Compound	Symmetry	lab value	Functional	Bandgap calculated with the HSE06 hybrid functional [eV]
Magnéli phase V5O9	P-1	band gap 0.2 eV	hybrid DFT (HSE06)	0.83